Simulation summary

formula, space group, functional, remark, result
GeSi3TiZr, "C2, monoclinic", PBEsol+DMFT, -, maximum PM-phase persistent d-shell moment 0.107 μ_B; maximum instantaneous local moment of a d shell 1.620 μ_B; m*/m_band 1.059
AgLu2Pd, "P4/mmm, tetragonal", vdW-DF-cx, -, density of states N(E) averaged over approximately EF ± 0.2 eV 0.655 states/eV per atom; average vF 5.844 10⁵ m/s
HfSnO4, P-421m, GGA-PBEsol, -, "lowest q = 0 optical phonon frequency ν_opt (minus sign if imaginary) 93.76 cm-1; κL (⊥ c, 300 K) 16.53 W/m-K"
I2OOs, "Immm, orthorhombic", rVV10, -, volume per atom 25.2 A^3/atom
MgYZn4, "P6/mmm, hexagonal", HISS, -, lowest q = 0 optical phonon frequency ν_opt (minus sign if imaginary) 82.90 cm-1
Sr2IrNi2, Immm, HSE06, doubtful: it includes the strain energy of another functional's geometry, formation energy -0.06 eV per atom
Cu2HfMg, "P4/mmm, tetragonal", PET-OMat-S (machine-learned potential), without LO-TO splitting, ω_max(Γ) 244 cm-1
CuO2SSi, "Pmc21, orthorhombic", rVV10, -, calculated E_gap 0.00 eV